Calculations on MgCdSc8Zr2 (I4/mmm) (+0.8% biaxial strain in the (110) plane) with r2SCAN yield a lattice strain perpendicular to the (110) planes of -0.467 %.
With HSE06, we obtain for chalcopyrite CuInTe₂ (-1.5% (110) biaxial strain) a lattice strain perpendicular to the (110) planes of 1.152 %.